Simulation summary

crystal	system	theory	remark	shortest O–Zr bond length [Å]	maximum O–Zr bond length [Å]
hydroxylated (-111) face of monoclinic-phase ZrO2 bearing 4.5 bridging OH groups per square nanometer	surface O atom (bonded to 2 Zr; 0.4 Å below the adsorbate-free surface's top heavy atom) beside the adsorbed product of the step O-H* + (O)2Zr(C5H5)(NMe2)* → (O)3Zr(C5H5)* + HNMe2 (earlier: ZrCp(NMe2)3 binds at O-H and loses NMe2 as HNMe2, then the grafted group loses NMe2 as HNMe2 to another O-H), θ = 0.75 nm⁻²	r2SCAN+rVV10	the product may have lower forms	1.98	1.99